## near-interfacial V_O defect containing 2 added H atoms, a-La2O3 on a-SiO2, in the amorphous La2O3, 1.8 Å away from interface 1
HSE06 results
remark: one site in one model; the passivant doesn't stay bonded at the defect; its depth differs with its charge; this method missed its lab check
isotropic La-139 hyperfine coupling of the atom with the most spin (charge state +3): 412.8 MHz